Q: What does r2SCAN+rVV10 give for RuO4 adsorbed on 4H-SiC(0001), with one H on each top Si atom (coverage 1.02 per nm², reacted: split into RuO (on C and Si) and 3 × OH (with H from the surface, on Si), 3 Ru-O bonds opened) (remark: not checked against measurements; other products may be lower)?
A: The E_ads for reactive adsorption from the gas phase (negative if exothermic) is -4.54 eV.

Q: What does HISS give for self-trapped holes (a peroxide at charge +2) in amorphous In-Ga oxide (In:Ga = 2:1) (on atoms within a few Å of an O site at the top of the valence band, originally bonded to Ga at 1.94 Å, In at 2.14 Å, In at 2.14 Å, Fermi level at the conduction band minimum, against the perfect film) (remark: a learned potential made the glass; not checked against measurements, and a related check on crystals missed; a single hole may be bound too weakly; one site in one model)?
A: The formation energy in charge state +1 is 2.15 eV.

Task: estimate the rev-vdW-DF2 result for *CCHCO → *CCHC + *O over Ir(211).
Answer: d(C–O) at the transition state for the bond being cleaved 1.92 Å, magnitude of the imaginary frequency at the transition state in the rigid-slab approximation 401 cm-1, net Bader charge on the adsorbate in the activated complex -1.21 e and change in forward activation energy on including zero-point energy -0.05 eV

Q: What does rev-vdW-DF2//r2SCAN+rVV10 give for the reaction Hf* + F* + SiCl4(g) → HfCl* + SiFCl3(g) at a top Hf atom (originally bonded to 6 F) on amorphous HfOF₂ (cell area 1.39 nm²) (remark: not checked against measurements; one site of one small amorphous model)?
A: The reaction energy of the ligand's uptake is -0.21 eV.

Q: What does r2SCAN+rVV10 give for RuO4 adsorbed on Mo(110)-(2×1)-O (0.5 ML, threefold hollow sites) (supercell area of 1.12 nm²) (remark: includes a rearrangement of the surface; the adsorbed molecule has a nearly broken bond)?
A: The nearest-neighbour distance from the molecule's O to surface Mo is 2.06 Å, the maximum adsorption-induced Ru–O bond stretching in the molecule is 22 % and the Bader charge of the adsorbate is -2.33 e.

Q: What does transition-state theory on optB88-vdW//r2SCAN+rVV10 give for (cyclopentadienyl)tris(dimethylamido)hafnium adsorbed on a full inhibitor layer of pyridine (bound by pyridine → pyridine*; 2.5 per nm²) on clean (0001) facet of Ru (supercell area of 1.57 nm²) (remark: not checked against measurements; with estimated vibrations)?
A: The Arrhenius activation energy of molecular desorption at 250 °C is 0.96 eV, the log10 k_des (k_des in s⁻¹) for desorption of the intact molecule at 150 °C is 7.6, the log10 k_des (k_des in s⁻¹) for desorption of the intact molecule at 250 °C is 9.8 and the log10 k_des (k_des in s⁻¹) for desorption of the intact molecule at 350 °C is 11.3.

Q: What does rev-vdW-DF2//r2SCAN+rVV10 give for the reaction O-H* + Hf(NMe2)4 → O-Hf(NMe2)3* + HNMe2 (Hf(NMe2)4 = tetrakis(dimethylamido)hafnium) at a full inhibitor layer of methanesulfonic acid (bound by MeSO3H + OH* → CH3SO3* + H2O; 4.2 per nm²) on amorphous HfO₂ surface bearing 6.7 OH groups per nm² (supercell area of 1.19 nm²) (remark: not checked against measurements; a surface atom is drawn up, over an unknown barrier; from a constrained structure, not a true saddle; one patch of a glass that a learned potential made; the top may be a constrained point on the way into the layer)?
A: The transition-state energy referenced to the reactants at infinite separation is 0.52 eV and the change in transition-state energy on inhibition, inhibited minus uninhibited, most favourable site on each surface is 2.18 eV.

Q: What does r2SCAN+rVV10 give for NH3 adsorbed on bare IrO2(110) (coverage 0.83 per nm², intact) (remark: the thin slab distorts)?
A: The net charge of the adsorbed species by Bader partitioning is 0.27 e and the change in work function on adsorption (ΔΦ) is -0.78 eV.

Q: What does r2SCAN+rVV10 give for rutile TiO₂ ((111) film at 25% of the full misfit strain on RuO₂, space group C2/m) (remark: not checked against measurements; its symmetry isn't settled)?
A: The E(strained) − E(stress-free) is 1.9 meV per formula unit, the average biaxial stress (+ tensile, − compressive) is -1.1 GPa, the in-plane strain imposed via the basal lattice parameter (positive = tensile) is -0.64 % and the in-plane epitaxial strain applied through c (positive for tension) is 1.32 %.

Task: estimate the HSE06 result for the vacancy-nitrogen pair (Va(O)–N(O)) in sinoite (Si₂N₂O) (charge +2, spin 1/2, about Cs symmetry, nucleus: N with 3 Si at 1.70 to 1.73 Å, 2.78 Å from the atom with the most spin, mean of 2 alike).
Answer: net p-electron spin within the atom's projector augmented-wave sphere 0.023 electrons

Q: What does HSE06 on r2SCAN geometries give for an In atom (neighbours O at 2.06, 2.06, 2.07 and 2.09 Å; nearest metal Ga at 3.28 Å; 3.86 Å from the defect) at an O vacancy (charge +1; the missing O was bonded to 3 In; nearest metals In at 2.1 Å, In at 2.3 Å, In at 2.5 Å, Ga at 3.2 Å and Zn at 3.6 Å) in amorphous InGaZnO4 of low density (4.75 g/cm³) (remark: a learned potential made the glass; it may ionize in a larger cell; this form is never the stable one in HSE06)?
A: The integrated s spin density within the atom's PAW sphere is 0.009 electrons, the α minus β p-electron population in the atom's PAW sphere is 0.000 electrons and the d-projected spin population within the atomic PAW sphere is 0.000 electrons.

Q: What does ωB97M-V/SMD//B3LYP-D4 give for the silicon nitride wet-etch step in which two HF molecules cleave the Si-N bond of the model cluster SiF₃-N(SiH₃)₂ in water (with 3 extra water molecules treated explicitly, 1 mol L⁻¹ preassembled etchant, via an associative pathway) (remark: this method missed its lab check; the change with temperature is unreliable; ωB97M-V's Si-N barriers are far below those from measured etch rates)?
A: The overall free-energy barrier ΔG‡ (80 °C, largest climb from the reactants or any earlier minimum) is 50.5 kJ mol⁻¹ and the base-10 logarithm of the per-bond Eyring rate in s⁻¹ at 80 °C and a pre-associated etchant concentration of 1 mol L⁻¹ is 5.4.